Simulation summary

[DFT-PBEsol] SrLiBi [P-6m2, hexagonal] (remark: without LO-TO splitting): highest optical phonon frequency at Γ = 367 cm⁻¹